Computed values

## rhombohedral ZrRuN2 [R-3m, rhombohedral], +1.5% [11-20] uniaxial strain
DFT (PBEsol) results
lowest ω_opt(Γ) (< 0 if imaginary): 118.0 cm^-1

## trigonal MgIn2HfO6 [P-3m1, trigonal]
DFT (PBEsol) results
lowest ω_opt(Γ) (< 0 if imaginary): 64.37 cm^-1
mean high-frequency relative permittivity: 4.904
n_avg (long-wavelength limit, mean over directions): 2.215

## WMoO6 [Pmm2]
DFT-LDA results
lowest ω_opt(Γ) (< 0 if imaginary): -252.2 cm^-1

## half-Heusler YPtSb
DFT-LDA results
lowest ω_opt(Γ) (< 0 if imaginary): 141.9 cm^-1

## Ge2SSe, sheet
DFT-LDA results
lowest ω_opt(Γ) (< 0 if imaginary): 74.16 cm^-1

## MnCu2Al Heusler alloy [Fm-3m, cubic]
DFT (PBEsol) results
lowest ω_opt(Γ) (< 0 if imaginary): 157.6 cm^-1

## orthorhombic YSc2N3 [Immm, orthorhombic], at 8 gigapascals
PET-OMAD-S (machine-learned potential) results
lowest ω_opt(Γ) (< 0 if imaginary): 206.4 cm^-1

## monoclinic ordered Ba0.5Sr0.5TiO3 [Cm, monoclinic], +2% (001) biaxial strain, out-of-plane dimension fixed
rigid-ion Morse (force field) results
remark: doubtful
lowest ω_opt(Γ) (< 0 if imaginary): 108.0 cm^-1

## rhombohedral Sb2Ga3N5 [R3m, rhombohedral]
PET-OMat-S (machine-learned potential) results
lowest ω_opt(Γ) (< 0 if imaginary): 13.40 cm^-1

## tetragonal ordered Sn0.25Si0.75 [P-4m2, tetragonal]
DFT-LDA results
lowest ω_opt(Γ) (< 0 if imaginary): 101.9 cm^-1

## orthorhombic LaHfNO2 [Pmma, orthorhombic]
DFT (PBEsol) results
lowest ω_opt(Γ) (< 0 if imaginary): -230.1 cm^-1

## trigonal ordered Sc0.25In0.5Ga0.25N [P3m1, trigonal], at 10 gigapascals
DFT (PBE) results
lowest ω_opt(Γ) (< 0 if imaginary): 61.40 cm^-1

## Al3P2As [P3m1]
WC results
lowest ω_opt(Γ) (< 0 if imaginary): 74.91 cm^-1

## GaS, sheet
CHGNet 0.3.0+D3(BJ) (machine-learned potential) results
lowest ω_opt(Γ) (< 0 if imaginary): 38.88 cm^-1

## orthorhombic AgCuO [Cmme, orthorhombic]
DFT (PBEsol) results
lowest ω_opt(Γ) (< 0 if imaginary): 33.67 cm^-1

## In3V3N8 [Pm]
PET-OMAD-S (machine-learned potential) results
lowest ω_opt(Γ) (< 0 if imaginary): 34.47 cm^-1